crystal & space group & functional & remark & K/G & longitudinal wave velocity [km s⁻¹] & transverse acoustic velocity [km s⁻¹] & average acoustic velocity [km s⁻¹] & Debye temperature θ$_{D}$ [K] & lower limit of lattice thermal conductivity [W m-1 K-1] \\
\hline
CoAuSb2 & P-3m1 & r2SCAN & metallic, and in good metals electrons carry most of the heat & 3.29 & 3.62 & 1.68 & 1.89 & 208 & 0.53 \\
K$_{2}$S$_{5}$ (potassium pentasulfide) & P2$_{1}$2$_{1}$2$_{1}$, orthorhombic & r2SCAN+rVV10 & - & 1.94 & 3.71 & 2.05 & 2.28 & 231 & 0.50 \\
Ta4RhPt3 & C2/m & r2SCAN & metallic, and in good metals electrons carry most of the heat & 2.21 & 4.81 & 2.56 & 2.86 & 338 & 0.87 \\
Ni$_{2}$SrS$_{3}$ & P4$_{1}$2$_{1}$2, tetragonal & r2SCAN & - & 5.49 & 4.23 & 1.62 & 1.84 & 201 & 0.56 \\
La3YMg4 & P4/mmm & r2SCAN & metallic, and in good metals electrons carry most of the heat & 1.64 & 4.00 & 2.32 & 2.57 & 245 & 0.49 \\
Rb$_{2}$MoAs$_{2}$O$_{9}$ & No. 2 & r2SCAN & - & 1.78 & 3.53 & 2.00 & 2.22 & 257 & 0.63 \\
Pt$_{3}$Pd$_{2}$Ca & P6/mmm, hexagonal & r2SCAN & metallic, and in good metals electrons carry most of the heat & 2.27 & 4.52 & 2.38 & 2.66 & 302 & 0.75 \\
IrRu$_{2}$Y$_{3}$ & P4/mmm, tetragonal & r2SCAN & metallic, and in good metals electrons carry most of the heat & 2.35 & 4.61 & 2.40 & 2.69 & 297 & 0.72 \\
LaAg2Al2 & P4/nmm & r2SCAN & metallic, and in good metals electrons carry most of the heat & 2.43 & 4.49 & 2.32 & 2.59 & 278 & 0.66 \\
Sn$_{3}$CoFe$_{2}$ & Cmmm, orthorhombic & r2SCAN & metallic, and in good metals electrons carry most of the heat & 1.91 & 4.45 & 2.47 & 2.75 & 311 & 0.75 \\
Sc$_{8}$Ge$_{3}$PTe$_{4}$ & R$\bar{3}$m, rhombohedral & r2SCAN & metallic, and in good metals electrons carry most of the heat & 1.52 & 5.29 & 3.13 & 3.47 & 363 & 0.79 \\
RuWV$_{2}$ & Fm$\bar{3}$m, cubic & r2SCAN & metallic, and in good metals electrons carry most of the heat & 2.10 & 6.16 & 3.33 & 3.71 & 460 & 1.2 \\
Zn$_{4}$PtRh$_{3}$ & R$\bar{3}$m, rhombohedral & r2SCAN & metallic, and in good metals electrons carry most of the heat & 2.37 & 5.12 & 2.66 & 2.98 & 372 & 1.0 \\
PrZnSbO & P4/nmm & r2SCAN & - & 2.47 & 3.95 & 2.02 & 2.27 & 244 & 0.58 \\
Zn$_{2}$PtIr$_{2}$MgY$_{3}$ & Amm2, orthorhombic & r2SCAN & metallic, and in good metals electrons carry most of the heat & 2.98 & 4.11 & 1.98 & 2.22 & 246 & 0.62 \\
Ru$_{6}$Ti$_{5}$Sb & Immm, orthorhombic & r2SCAN & metallic, and in good metals electrons carry most of the heat & 1.86 & 6.59 & 3.68 & 4.10 & 498 & 1.3 \\